Calculated properties

With DFT-HSE06, we obtain for rhombohedral BiBa2Br [R-3m, No. 166] a calculated band-gap energy of 1.46 eV. Calculations on Fe2Pd7 [P-62m] with optPBE-vdW yield a net magnetic moment μ of 0.94 μB/atom. With DFT-HSE06, we obtain for rhombohedral Mg5SSeTe3 [R3m, No. 160] (under uniaxial strain of +2.4% in the [1-100] direction) a calculated smallest direct gap of 2.441 eV, a total energy per atom referenced to zero strain of 2.261 meV/atom and a stress along the uniaxial loading direction (positive for tension) of 1.053 GPa. With PET-OMAD-S (machine-learned potential), we obtain for Sr4In4AsP3 [Pm] a modulus of rigidity (Hill average) of 26.12 GPa, a polycrystalline Young's modulus (Hill) of 65.44 GPa, a VRH Poisson's ratio of 0.253, an isotropic aggregate V_P of 3.988 km/s, a transverse elastic wave velocity in the polycrystal of 2.295 km/s and a θ_D from elastic constants of 252.1 K. Calculations on rhombohedral ordered Hf0.75Ti0.25S2 [R-3m, No. 166] with PET-OMat-S (machine-learned potential) (remark: doubtful: it includes the strain energy of another functional's geometry) yield a formation energy of -1.49 eV/atom. Calculations on rhombohedral Al4ZnAs4S [R3m, No. 160] with r²SCAN0 yield a calculated band-gap energy of 3.07 eV. With revM11, we obtain for monoclinic Ga2Rb2As2O [C2/m, No. 12] an onset of the high-absorption region (α ≥ 10/μm) of 6.419 eV, a reflectance R at λ = 589 nm of 11.61 %, an index of refraction at 589 nm of 2.034, an imaginary part of the refractive index at 589 nm of 0.000, an index of refraction at 193 nm of 2.763 and an imaginary part of the refractive index at 193 nm of 0.147. With DFT-r2SCAN, we obtain for Ga2Se2Te [I41md] (-0.5% biaxial strain in the (100) plane) a m_h* (harmonic average over directions) of 0.473 mₑ, a total energy per atom referenced to zero strain of 0.361 meV/atom and a mean in-plane stress (negative in compression) of -0.297 GPa. Calculations on tetragonal Pd2Pt2Ba2As3 [I-4m2, No. 119] with DFT-r2SCAN yield a formation energy of -0.90 eV/atom. With DFT-HSE06, we obtain for tetragonal Mo2Sr2NO5 [P4/mmm, No. 123] an electronic density of states near the Fermi level (within about 0.2 eV) of 0.188 states/eV per atom. Calculations on tetragonal GaCu2BaS4 [I-42m, No. 121] with SevenNet-0 (machine-learned potential) yield an atomic volume of 21.8 Å3/atom. Calculations on monoclinic Sn2Pb2S3Te [Cm, No. 8] with OFR2 (remark: doubtful: the gap is so narrow that the bands may be inverted) yield a conduction-band effective mass of 0.34 mₑ. Calculations on trigonal SnZrSe2Te2 [P-3m1, No. 164] (-1.5% biaxial strain parallel to (0001)) with DFT (LDA) yield an electronic density of states near the Fermi level (within about 0.2 eV) of 0.344 states/eV per atom. Calculations on orthorhombic Pb7Gd3 [Cmmm, No. 65] with MACE-MPA-0 (machine-learned potential) (remark: without LO-TO splitting) yield a highest phonon wavenumber at q = 0 (without LO–TO splitting) of 106 cm⁻¹. With DFT-r2SCAN, we obtain for ScAl6GaN8 [P3m1] (+2.4% uniaxial strain along [0001]) a unit cell dimension a of 3.142 angstrom, a c-axis lattice parameter of 20.88 angstrom, a mass density of 3.615 g cm⁻³, a mean distance to the closest neighbouring atom of 1.920 angstrom, a shortest Sc–neighbor distance in the first coordination shell of 2.012 angstrom and a longest Sc–neighbour distance in the first coordination sphere of 2.190 angstrom. With optB88-vdW, we obtain for hexagonal SrO [P63/mmc, No. 194] (remark: doubtful) a VRH Poisson's ratio of 0.357 and an isotropic aggregate V_P of 5.039 km/s. In experiments on SrO (Fm-3m), the longitudinal speed of sound is 5.761 km/s (240 K, Hill average of single-crystal elastic constants). In experiments on SrO (rock salt, Fm-3m), the Poisson's ratio is 0.212 (single crystal, 300 K, Hill average from single-crystal constants, ultrasonic pulse). With vdW-DF3-opt2, we obtain for tetragonal MoNb8 [I4/mmm, No. 139] an electronic density of states near the Fermi level (within about 0.2 eV) of 1.307 states/eV per atom. Calculations on orthorhombic Al2CoPd6 [Fmmm, No. 69] with DFT (LDA) (remark: not the ground state) yield an electronic density of states near the Fermi level (within about 0.2 eV) of 0.987 states/eV per atom, a spin polarisation of the electronic states near the Fermi level of -62.67 % and a highest spin moment of any atom of 1.670 μ_B. With DFT-HSE06, we obtain for GdAgO2 [P63/mmc] a calculated band-gap energy of 3.92 eV. With SevenNet-l3i5 (machine-learned potential), we obtain for Ir2Ag3 [R-3m] a lowest zone-centre optic mode frequency (negative when imaginary) of 25.84 cm⁻¹. With rev-vdW-DF2, we obtain for trigonal Zr3TiS4Se4 [P3m1, No. 156] an atomic volume of 22.9 Å3/atom. Calculations on orthorhombic Ga2BPAs2 [Imm2, No. 44] (+3% equibiaxial strain in (001), other strain components zero) with DFT-HSE06 yield a conduction-band effective mass of 0.29 mₑ. With DFT-r2SCAN, we obtain for TiTaNb2W4 [C2/m] an atomic volume of 16.6 Å3/atom. Calculations on rhombohedral CrAs2Se6 [R3, No. 146] (cell parameters taken from CrP2Se6) with r²SCAN+rVV10 yield a net magnetic moment μ of 0.24 μB/atom.